Computed values

| crystal | case | theory | remark | switching-induced shift of the electron injection barrier (P away from minus toward the electrode) [eV] |
|---|---|---|---|---|
| ferroelectric o-phase (Pca21) Hf0.5Zr0.5O2 (001) layer between two grounded W (110) contacts | 8 cation planes thick, ordered alloy, bcc W strained to fit the film, abrupt single-domain model, polarization counted from cubic fluorite, with Ti in place of all the outermost cations at its top interface, at the bottom electrode | TASK on r2SCAN+rVV10 geometries | the same calculation in r2SCAN+rVV10 missed its lab check; includes any change in the interface's bonding | -0.50 |